Computed values

With LDA, we obtain for MgAg₅Ga₆ [C2/m, No. 12] a density of electronic states g(E) within roughly 0.4 eV on either side of the Fermi level of 0.333 states/eV per atom. Calculations on GaAl₂B₂N₅ (010) [Imm2, No. 44] (film thickness 14.3 Å) with HSE06 yield a computed lowest direct bandgap of 3.123 eV. Calculations on LiReO₃ [R3c, No. 161] with PET-OMat-S (machine-learned potential) yield an average volume per atom of 10.3 Å³/atom. Calculations on VCrFeSi [F-43m] with r2SCAN (remark: doubtful) yield a wavenumber of the lowest-lying optical phonon at the Brillouin zone centre (negative if imaginary) of 251.6 cm-1.